compound  space group  case  theory  result
AgBaP3  #166  -  DFT-LDA  net spin moment 0.00 Bohr magnetons per atom
SnTi3O8  #71  -  HSE  volume per atom 10.7 Å³/atom
MoRe4N3  P-6m2  -  r²SCAN  volume per atom 11.1 Å³/atom
GaZn3MgAsSe4  #160  bands: hse06, direction: fastest, kelvin: 300, field: 100, length: 50  ensemble Monte Carlo (on r2SCAN's valleys corrected by HSE06)  peak drift velocity vp of electrons 1.96 10⁷ cm/s; E-field to attain 90% of max. electron velocity 19 kV/cm; field Ep at the maximum of the electron velocity-field characteristic 26 kV/cm; electron velocity roll-off from the peak field Ep to 2E_p 27 %; electron drift velocity at 100 kV/cm 0.99 10⁷ cm/s; average electron energy at 100 kV/cm 0.875 eV
TaVO4  I41/a  -  r2SCAN+U  bulk modulus K 227 GPa
Zn2MgO3 (10-10)  #186  -  r²SCAN  specific surface energy 1.24 J m-2
CdRh2S4  Fd-3m  -  r²SCAN  modulus of rigidity 38 GPa; elastic modulus 103 GPa
BeNi5GeSi  #38  -  r²SCAN  E_form -0.38 eV per atom